DFT results

Formula & Space group & Functional & Remark & Polycrystalline transverse sound velocity [km s⁻¹] & Debye characteristic temperature from elastic data [K] \\
\hline
Ti3NiPd2Ge3 & Amm2 & PET-OMat-S (machine-learned potential) & - & 2.729 & 367.5 \\
monoclinic CdIn2GeSbAs3 & Cm & DFT-r2SCAN & - & 2.210 & 240.4 \\
monoclinic In3AlGa2P5Bi & Cm & DFT-PBEsol & - & 2.575 & 294.7 \\
monoclinic Ca2MnNi2 & C2/m & DFT-PBEsol & - & 2.773 & 347.2 \\
TaNb3Mn2 & Fmm2 & MACE-MPA-0 (machine-learned potential) & - & 2.181 & 289.9 \\
hexagonal Fe3PbSn2 & P6/mmm & DFT-PBEsol & not the ground state & 2.453 & 312.2 \\
monoclinic YSc3Cu4Si4 & C2/m & DFT-PBEsol & - & 3.502 & 459.5 \\
trigonal Mn5Ge & P-3m1 & DFT-HSE06 & - & 2.272 & 294.8 \\
orthorhombic Y2SSe2 & Immm & DFT (LDA) & - & 2.421 & 271.1 \\
tetragonal CaPtMnSi2 & I-4m2 & DFT-PBEsol & - & 3.076 & 403.4 \\
monoclinic Cu2In2STeSe2 & C2 & DFT-PBEsol & - & 2.001 & 230.5 \\
Al4AsP3 & P3m1 & DFT (LDA) & - & 3.985 & 482.2 \\
SnGeMnTe4 & Cm & MACE-MPA-0 (machine-learned potential) & - & 1.273 & 138.4 \\
rhombohedral TiV3O6 & R3 & PET-OMat-S (machine-learned potential) & - & 3.849 & 581.8 \\
AuInSe2 & P1 & DFT-PBEsol & - & 1.169 & 132.0 \\
cubic CdSn3Se4 & Pm-3m & PET-OMAD-S (machine-learned potential) & - & 1.854 & 210.3 \\